Simulation summary

Within r²SCAN, interstitial fluorine near the interface between amorphous HfO2 and the underlying amorphous InGaZn4O7 (4.6 Å from interface 1 in a-HfO2, bonded to 2 Hf for q = +1 and to 3 Hf for q = -1) (remark: one site in one model; a metastable level in HSE06; includes a wider rearrangement of the stack; involves a charge at which the stack's own anions bond to each other; its depth differs with its charge; the same calculation in HSE06 missed its lab check) is found to have a Fermi level above the amorphous InGaZn4O7 VBM at which charge states +1 and 0 have equal formation energy of 0.62 eV. O-site N with added H close to the a-Al2O3/a-InGaZn4O7 interface (0.3 Å from interface 1 on the amorphous Al2O3 side) was studied in HISS (remark: one site in one model; a metastable level in HSE06; includes a wider rearrangement of the stack; the same calculation in HSE06 missed its lab check), where its Fermi level above the amorphous InGaZn4O7 VBM at which charge states +3 and +2 have equal formation energy equals 1.86 eV.